First-principles data

compound & symmetry & case & theory & remark & result \\
\hline
monoclinic HfO2 & P21/c & Li on Hf's site, net spin 1 μB at charge -2 and 0 μB at charge -3 & DD-r²SCAN & one charge is never the lowest (negative U); such barriers missed their lab check, and real ones can be far lower & classical barrier for electron capture at charge state -2 (configuration-coordinate diagram) 1.82 eV \\
wurtzite GaN & - & As–vacancy complex ($\mathrm{As_{N}}$–$\mathrm{Va_{Ga}}$), μ$_{tot}$(q = -2) = 1 μB, μ$_{tot}$(q = -3) = 0 μB & HISS & such barriers missed their lab check, and real ones can be far lower & classical barrier for electron capture at charge state -2 (configuration-coordinate diagram) 0.02 eV; Marcus barrier height for electron trapping at the defect with charge -2 0.02 eV \\
β-Si3N4 & P63/m & interstitial N, net spin 0 μB at charge +1 and 1 μB at charge 0 & DFT-HSE06 & such barriers missed their lab check, and real ones can be far lower & ΔE$_b$ for hole capture, q = 0 (classical, from potential energy curves along the configuration coordinate) 0.01 eV; Marcus barrier for hole capture in charge state 0 0.00 eV \\